Q: What does B3LYP-D4/C-PCM with 12 explicit outer waters give for the aqueous [In(CH$_2$N$_5$)$_2$(OH)(H$_2$O)$_3$] complex (octahedral, singlet, ligand bound by 2 ring N; ligand, in any protonation state: 5-aminotetrazolate)?
A: The mean bond length from In to the ligand's ring N is 2.229 Å, the mean bond length from In to hydroxide is 2.105 Å, the mean bond length from In to water is 2.263 Å, the number of hydrogen bonds donated to the outer waters is 4 and the number of hydrogen bonds accepted from the outer waters is 8.